the gas-phase ligand exchange Ir(hfac)(CO)2 + BH3 → IrH(CO)2 + BH2OC(CF3)(CHC(CF3)(O)), hfac: hexafluoroacetylacetonate by r2SCAN-D4//ωB97X-D3(BJ) (remark: not checked against measurements) → 298 K enthalpy of the transition structure for elementary step 1 of 2 on the singlet PES relative to infinitely separated reactants -0.6 kJ/mol
the aqueous cleavage of the Ti-O bond of TiF3-OTi(OH)3 (a cluster model of TiO2) by HF2⁻, 3 further explicit waters, etchant at 1 mol/L, a path on which the metal first binds the new group by LC-ωPBE-D3(BJ)/SMD//B3LYP-D4 (remark: this method missed its lab check; includes the metal's uptake of water; the metal may hold too few waters; forms with a further bridge, which can be much lower, were left out) → G_rel of intermediate 3 (bond intact, new non-H2O ligand on metal, zero at separated reactants, 25 °C) -77.6 kJ/mol